Computed values

1. LiSn3SbTe5 (space group R3m): r2SCAN+rVV10 density 6.10 g/cm³, energy above competing phases 15 meV/atom, cohesive energy 3.10 eV/atom
2. orthorhombic CsKCoO₃ (space group No. 39): r2SCAN+U volume 20.1 Å³/atom
3. V4CrC4 (space group I4/m): r²SCAN energy of formation -0.54 eV/atom
4. orthorhombic Sr₂MnIF₅ (space group No. 71): HSE06 calculated least direct gap 5.42 eV, density 4.67 g/cm³
5. cubic Cs₂RbTlBr₆ (space group No. 225): HSE06 calculated least direct gap 2.76 eV
6. cubic NaUSn₆ (space group No. 225): PBE density 7.91 g/cm³, energy above competing phases 2 meV/atom, cohesive energy 3.43 eV/atom, states at Fermi level 0.88 per eV per atom
7. tetragonal EuZn₂Si₂ (space group No. 139): r²SCAN largest atomic moment 6.81 μB, magnetisation 0.89 T, size of the spin polarisation at Fermi level 40 %, lead of parallel spins over the best other order 13 meV per magnetic atom
8. triclinic Mg₂NiCo₂O₅ (space group No. 2), element: Co: PBEsol+U+V (U and V by linear response) largest moment of an atom by PBEsol+U+V 2.62 μB